At the HSE06 on r2SCAN+rVV10 geometries level, a 5-layer stack of WS2 in AbA CaC BcB CaC AcA stacking (sites lettered from the bottom, anions in capitals) (remark: not checked against measurements) shows a valence band maximum relative to the vacuum above (at Γ) of -5.537 eV, a share of the valence band maximum on layer 1 from the bottom of 9 %, a share of the valence band maximum on layer 2 from the bottom of 30 %, a share of the valence band maximum on layer 3 from the bottom of 33 %, a share of the valence band maximum on layer 4 from the bottom of 23 % and a share of the valence band maximum on layer 5 from the bottom of 5 %.

At the rev-vdW-DF2 level, 5L-WSe2 in the AbA/BcB/AbA/BaB/AbA stacking configuration (stacking listed bottom to top, anions in uppercase) (remark: not checked against measurements) shows a valence band maximum relative to the vacuum above of -5.072 eV and a conduction band minimum relative to the vacuum above of -4.038 eV.

According to rev-vdW-DF2, a 6-layer stack of BN in Ab Bc Ca Ab Bc Ca stacking (stacking listed bottom to top, anions in uppercase) (remark: not checked against measurements) has a valence band maximum relative to the vacuum above of -5.339 eV and a conduction band minimum relative to the vacuum above of -1.607 eV.

At the optB86b-vdW level, bilayer α-In2Se3 with oppositely polarized layers (tetrahedral sides inward) in AcBbA BcCaB registry (compressive normal stress of 4 GPa across the layers, letters run bottom to top, capital letters denote anions) (remark: not checked against measurements; a layer's own planes slip at some shifts, so it may keep its form only by symmetry) shows a valence band maximum relative to the vacuum above of -6.521 eV and a conduction band minimum relative to the vacuum above of -6.000 eV.

According to rev-vdW-DF2, an antiparallel bilayer of HfS2 in AbC AcB stacking (sites lettered from the bottom, anions in capitals) (remark: not checked against measurements) has a valence band maximum relative to the vacuum above of -6.461 eV and a conduction band minimum relative to the vacuum above of -5.346 eV.

According to r2SCAN+rVV10, a parallel bilayer of HfS2 on ZrS2 in AbC AbC stacking (sites lettered from the bottom, anions in capitals, strained to a common lattice) (remark: not checked against measurements) has a valence band maximum relative to the vacuum above (at Γ) of -6.730 eV, a share of the valence band maximum on layer 1 from the bottom of 72 %, a share of the valence band maximum on layer 2 from the bottom of 28 %, a conduction band minimum relative to the vacuum above (at M) of -5.305 eV, a share of the conduction band minimum on layer 1 from the bottom of 96 % and a share of the conduction band minimum on layer 2 from the bottom of 4 %.

At the HSE06 on r2SCAN+rVV10 geometries level, AbA/BaB/AcA/CbC/BcB-stacked 5-layer MoS2 (stacking listed bottom to top, anions in uppercase) (remark: not checked against measurements) shows a valence band maximum relative to the vacuum above (at Γ) of -5.798 eV, a share of the valence band maximum on layer 1 from the bottom of 2 %, a share of the valence band maximum on layer 2 from the bottom of 13 %, a share of the valence band maximum on layer 3 from the bottom of 36 %, a share of the valence band maximum on layer 4 from the bottom of 39 % and a share of the valence band maximum on layer 5 from the bottom of 10 %.

According to r2SCAN+rVV10, monolayer PtSe2 on a polar monolayer of CuInP2Se6 (√3×√3 on 1×1 cells, rotated by 30°, the polar layer strained to fit, the polar layer's dipole away from PtSe2, which lies on its side without the Cu) (remark: not checked against measurements) has a valence band maximum relative to the vacuum above (at 0.73 of the way from Γ to M in the supercell's folded zone) of -5.947 eV, a share of the valence band maximum on layer 1 from the bottom of 14 %, a share of the valence band maximum on layer 2 from the bottom of 86 %, a conduction band minimum relative to the vacuum above (at Γ in the supercell's folded zone) of -4.659 eV, a share of the conduction band minimum on layer 1 from the bottom of 97 % and a share of the conduction band minimum on layer 2 from the bottom of 3 %.